According to LDA, NiAs2 [C2/c] has a minimum pair distance r_min around Ni sites of 2.263 Å.
At the PBE level, NiFe [C2/m] shows a minimum pair distance r_min around Ni sites of 2.509 Å.